{"formula": "InAl3AsSb3", "sg": "Pm", "case": "neutral As on the Sb site (As(Sb)) (next to 4 Al), 32-atom simulation cell, with respect to the elemental phases", "xc": "r2SCAN", "E_f [eV]": -0.4}
{"formula": "Pt7Ni5", "sg": "P2/m", "case": "neutral vacant Ni site (Va(Ni)) (next to 5 Ni and 7 Pt), 24-site supercell, μ_Pt at the Pt-rich limit", "xc": "PBEsol", "remark": "doubtful: it relaxed to a cell whose proportions differ from the given one's by over 8%", "E_f [eV]": 1.3}
{"formula": "zinc titanium nitride", "sg": "I-42d", "case": "neutral vacant Zn site (Va(Zn)), 40-atom simulation cell, with respect to the elemental phases", "xc": "r2SCAN", "E_f [eV]": 5.5}
{"formula": "Sc3PtGa5", "sg": "P-62m", "case": "neutral Ga on the Sc site (Ga(Sc)), 27-atom simulation cell, with respect to the elemental phases", "xc": "PBEsol", "E_f [eV]": 2.2}
{"formula": "TiGeO4", "sg": "Cmmm", "case": "neutral Ti on the Ge site (Ti(Ge)), 24-atom simulation cell, with respect to the elemental phases", "xc": "PBEsol", "E_f [eV]": -3.9}
{"formula": "Cd7HgS7Se", "sg": "R3m", "case": "neutral Cd vacancy (site 7 of 7), 48-atom cell, from the pure elements", "xc": "MACE-MPA-0 (machine-learned potential)", "E_f [eV]": 3.0}
{"formula": "Hf5TiCN5", "sg": "Pm", "case": "neutral vacant N site (Va(N)) (site 1 of 5), 24-atom simulation cell, with respect to the elemental phases", "xc": "r2SCAN", "remark": "doubtful", "E_f [eV]": 3.4}
{"formula": "LuSBr", "sg": "Pmmn", "case": "neutral H interstitial, 24-atom cell, from the pure elements", "xc": "rVV10", "E_f [eV]": 2.1}
{"formula": "CdHgC4N4S4", "sg": "P1", "case": "neutral vacant N site (Va(N)), 28-atom simulation cell, with respect to the elemental phases", "xc": "LAK", "remark": "doubtful: it includes the strain energy of another functional's geometry", "E_f [eV]": 2.6}
{"formula": "YRhAu2", "sg": "I4/mmm", "case": "neutral Au on the Rh site (Au(Rh)), 36-atom simulation cell, with respect to the elemental phases", "xc": "r²SCAN+SOC", "remark": "doubtful: it includes the strain energy of another functional's geometry", "E_f [eV]": -0.4}
{"formula": "MgPb2SnS4", "sg": "P-1", "case": "neutral vacant Pb site (Va(Pb)), 32-atom simulation cell, with respect to the elemental phases", "xc": "LDA", "remark": "doubtful: it includes the strain energy of another functional's geometry", "E_f [eV]": 1.9}
{"formula": "tritin tetroxide", "sg": "Pbam", "case": "neutral vacant O site (Va(O)) (site 2 of 2), 42-site supercell, μ_Sn at the Sn-rich limit", "xc": "r2SCAN", "E_f [eV]": 1.6}